Simulation summary

formula, symmetry, functional, result
N₄SiSnZn₂, "Pmn2₁, no. 31", DFT-HSE06, median photon energy of the optical transitions 8.970 eV
CsF₆GeNa, "C2, no. 5", DFT-PBEsol, median photon energy of the optical transitions 13.90 eV
CrInO₆Sc, "Fmm2, no. 42", DFT-PBEsol, median photon energy of the optical transitions 5.343 eV; ΔE_mix vs. I4̄2m In₂CrO₆ and I4̄2m Sc₂CrO₆ 18.10 meV/atom
Ca₂Pb₄Se₃Te₃, "Pmmm, no. 47", DFT-HSE06, median photon energy of the optical transitions 3.612 eV
AlHRaSi, "P3m1, no. 156", DFT-HSE06, median photon energy of the optical transitions 3.542 eV
CdSe, "P4₂/mnm, no. 136", HSE06+BSE, median photon energy of the optical transitions 4.178 eV
Ag₄MgS₈Si₂Zn, "Amm2, no. 38", mBJ, median photon energy of the optical transitions 7.438 eV
Cu₂Ga₂Se₅Zn, "Cm, no. 8", DFT-HSE06, median photon energy of the optical transitions 5.638 eV